DFT results

At the r²SCAN level, an O atom (bonded to 4 Zn; 3.21 Å from the defect) at an O vacancy (charge +2; the missing O was bonded to 2 Ga and 1 Zn; nearest metals Ga at 1.6 Å, Zn at 1.9 Å, Zn at 2.5 Å, Ga at 2.8 Å and Zn at 3.1 Å) in InGaZnO$_4$ in the amorphous state (remark: such values missed their lab check; a learned potential made the glass; includes a lasting rearrangement of the glass) shows a nuclear quadrupole coupling constant C_Q of ¹⁷O of -1.69 MHz and a η$_Q$ of 0.69.